{"formula": "(0001)-oriented crystalline SiO₂ (α-quartz) with 9.7 geminal surface hydroxyls per nm²", "case": "N atom (in C11H25HfN3; bonded to H, 2 C and Hf; donating an H bond to O; N-C 1.47 to 1.48 Å, N-Hf 2.31 Å) of reacted HfCp(NMe2)3 (turned into C11H25HfN3 (with H2 from the slab, on O)), adsorption density 0.70 nm⁻²", "xc": "PBEsol ΔSCF on r2SCAN+rVV10 geometries", "remark": "its lab check passed, but had no case like this; other products may be lower", "N 1s XPS peak position on a binding-energy scale zeroed at the adsorbate-free surface's vacuum level and calibrated with one measured line [eV]": 405.40}